Computed values

## EuSn₂Sb₂ (space group No. 164), face: (0 0 1)
a learned potential, on slabs that it relaxed and DFT didn't results
weighted surface energy ⟨γ⟩ from the Wulff construction (slabs optimised with an ML potential, not with DFT): 0.36 J m-2
surface area share of the dominant form in the equilibrium morphology (slabs relaxed by ML potential, not DFT): 52 %
flatness of the Wulff construction from slabs optimized with a machine-learned interatomic potential and not with DFT: 2.46
elongation of the Wulff polyhedron based on surface slabs relaxed by a machine-learned force field instead of DFT: 1
Wulff particle sphericity Ψ (surface slabs relaxed by a machine-learning force field, not DFT): 0.76
proportion of the equilibrium habit covered by {001} faces, based on MLP-relaxed slabs without DFT re-relaxation: 52 %